A Zn atom (bonded to 4 O; 2.41 Å from the defect) at interstitial H (charge -1; as a hydroxyl; nearest metals Ga at 2.3 Å, Zn at 2.4 Å, In at 2.6 Å, Zn at 2.9 Å and In at 3.0 Å) in low-density a-InGaZnO<sub>4</sub> model with ρ = 4.75 g·cm⁻³ was studied in r2SCAN meta-GGA (remark: such values missed their lab check; a learned potential made the glass; metals trap two of the electrons, and in HSE06 such forms are almost never as stable as charge +1), where its ⁶⁷Zn quadrupole coupling C_Q (eQV_zz/h) equals -23.4 MHz and its quadrupolar asymmetry parameter η<sub>Q</sub> equals 0.18.